UY<sub>2</sub>Cs<sub>2</sub>Te<sub>6</sub> in C2/m by r2SCAN+rVV10 -> total magnetic moment per atom 0.00 Bohr magnetons per atom